First-principles data

When the reactant complex of the gas-phase protolysis Ta((CH3)3CN)(N(CH3)2)3 + HCOOH → Ta((CH3)3CN)(N(CH3)2)2(HCOO) + HN(CH3)2 (singlet) is calculated with ωB97X-D3(BJ), the H-N internuclear distance for the bond formed in going from reactants to products is 1.62 Å and the hydrogen-nitrogen bond order from Mayer analysis for the bond that the reaction forms is 0.18.